DFT results

Crystal & Space group & Case & Method & Remark & Result & measured \\
\hline
NiGa$_{4}$Al$_{5}$ & P4/mmm & - & r²SCAN & - & computed band gap 0.00 eV & - \\
MgGa$_{2}$GeN$_{4}$ & Cmc2$_{1}$ & - & r2SCAN+rVV10 & - & volume per atom 11.5 Å3/atom & - \\
Mn$_{3}$Fe$_{2}$N$_{3}$ & I4/mmm & - & r²SCAN & - & compression modulus 146 GPa & - \\
SnSeS & P-3m1 & - & HSE & - & computed smallest direct gap 1.73 eV & - \\
Be$_{2}$Si$_{5}$N$_{8}$(101) slab & P$\bar{4}$2m & - & r²SCAN & - & surface energy per unit area 3.12 J m⁻² & - \\
BeCr$_{2}$S$_{4}$(311) slab & Fd$\bar{3}$m & - & r²SCAN & may be polar & surface energy per unit area 0.98 J m⁻² & - \\
TiCo$_{4}$Be$_{3}$ & Im$\bar{3}$m & - & r²SCAN & - & compression modulus 206 GPa & - \\
niobium arsenide (NbAs) & I4$_{1}$md & - & r²SCAN & - & density 7.92 g/cm3; energy above the convex hull of competing phases -107 meV per atom; E$_{coh}$ 5.44 eV per atom; Fermi-level density of states 0.06 per eV per atom & density = 7.93 g/cm³ (tetragonal) \\
Ba3AgBi4O12 & Im-3m & - & r²SCAN & - & transparency bandwidth above the lowest plasmon energy 0.70 eV; width of the hyperbolic energy window 0.00 eV; CIELAB chroma 23; L* value 27; a* value -4; colour coordinate b* -22 & - \\
Y$_{5}$Ga$_{2}$Pb$_{13}$ & Pm & no spin & r²SCAN & - & density 9.89 g/cm3; E$_{coh}$ 3.52 eV per atom; Fermi-level density of states 0.542 per eV per atom & - \\
BaW$_{6}$Br$_{3}$Cl$_{11}$ & P1 & - & HSE & - & computed smallest direct gap 4.19 eV; computed band gap with SOC 3.98 eV & - \\
NaSbTe2 & R-3m & carriers: holes, per-atom: 0.1 & r²SCAN & - & r2SCAN superconducting transition temperature at a doping of 0.1 holes per atom 1.3 K; T$_{c}$ (anisotropic, r2SCAN, 0.1 holes/atom) 1.6 K; λ (r2SCAN, 0.1 holes/atom) 0.54; r2SCAN ω$_{ln}$ for hole doping of 0.1 per atom 7.9 meV & - \\
2H-MoSe2 & P63/mmc & - & r2SCAN+rVV10 & - & volume per atom 20.6 Å3/atom & - \\
magnesium ditelluride (MgTe$_{2}$) & Pnnm & temperature: 300 & r²SCAN & - & c-axis phonon thermal conductivity κ$_{ph}$ at T = 300 K (Boltzmann transport equation, r²SCAN meta-GGA) 4.93 W m-1 K-1 & - \\
K$_{4}$(O$_{2}$)Cl$_{2}$ & I4/mmm & - & r2SCAN+rVV10 & - & density 2.06 g/cm3; energy above the convex hull of competing phases 57 meV per atom; E$_{coh}$ 3.20 eV per atom & - \\
V6CoGa & F4132 & - & r²SCAN & - & volume per atom 12.8 Å3/atom & - \\
CaIn$_{4}$Sn$_{4}$(101) slab & I4/mmm & - & r²SCAN & perhaps lowered by a distortion & surface energy per unit area 0.36 J m⁻² & - \\
Sr$_{2}$CaTi$_{3}$Pd$_{6}$Sb$_{6}$(01$\bar{1}$6) slab & P$\bar{3}$m1 & - & r²SCAN & - & surface energy per unit area 0.82 J m⁻² & - \\
Cu$_{2}$WO$_{4}$ & P$\bar{1}$ & - & r²SCAN & - & net magnetization 0.00 μ_B/atom & - \\
LiGa$_{3}$ & P4$_{2}$/mnm & - & GGA-PBEsol & - & volume per atom 17.1 Å3/atom & - \\
Cd$_{4}$SnGe$_{2}$SiAs$_{8}$ & P1 & - & r2SCAN+rVV10 & - & compression modulus 64 GPa & - \\
Y3InN & Pm-3m & - & linear response in r2SCAN & - & λ 0.21 & - \\
zinc diselenite (ZnSe$_{2}$O$_{5}$) & Pbcn & - & r2SCAN+D4 & - & E$_{f}$ -1.06 eV per atom & formation enthalpy = -888.3 kJ/mol (298 K, approximate, derived from dissolution enthalpy, acid solution calorimetry) \\
orthorhombic potassium aluminate & - & - & HSE & - & computed band gap 5.97 eV & - \\
AgAlSi$_{2}$As$_{4}$ & I$\bar{4}$ & temperature: 300, grain: 50 & Boltzmann equation in the hybrid HSE06 & - & direction-averaged lattice thermal conductivity κ$_{lat}$ at 300 K from the HSE06 phonon BTE 12.44 W m-1 K-1; min. principal κ$_{L}$ (300 K, BTE, HSE06) 10.83 W m-1 K-1; anisotropy factor κ$_{lat}$(max)/κ$_{lat}$(min) at T = 300 K from the BTE with the HSE06 hybrid functional 1.22; phonon ⟨Γ/ω⟩ at 300 K (HSE06, BTE) 0.63 %; HSE06 BTE fraction of phonon thermal conductivity arising from intermode tunneling at 300 K 0.61 %; κ$_{l}$,avg (HSE06, T = 300 K, grain size 50 nm) 3.9 W m-1 K-1 & - \\
Ca$_{3}$SbBO$_{3}$ & P6$_{3}$/mmc & - & HSE & - & computed band gap 2.89 eV & - \\
stannite Cu$_{2}$ZnSiTe$_{4}$ & - & - & r2SCAN+rVV10 & - & volume per atom 26.2 Å3/atom & - \\
HfTiNi2Ge2 & P-4m2 & - & r²SCAN & - & compression modulus 157 GPa & - \\
Ba3NTe & Pm-3m & - & r2SCAN+rVV10 & - & transparency bandwidth above the lowest plasmon energy 0.00 eV; width of the hyperbolic energy window 0.00 eV; CIELAB chroma 14; L* value 34; a* value 9; colour coordinate b* -11 & - \\
Na$_{3}$IrB & P4/nmm & - & r²SCAN & - & compression modulus 24 GPa & - \\
CdTiSnSe$_{4}$Br$_{2}$ & P3m1 & - & r2SCAN+rVV10 & - & density 5.42 g/cm3; energy above the convex hull of competing phases 39 meV per atom; E$_{coh}$ 3.50 eV per atom & - \\
orthorhombic calcium titanium oxide & - & - & r2SCANh & - & computed smallest direct gap 3.68 eV; density 4.08 g/cm3; energy above the convex hull of competing phases -33 meV per atom & smallest direct gap = 3.5 eV (orthorhombic perovskite, Gamma-Gamma, approximate), density = 4 g/cm³ \\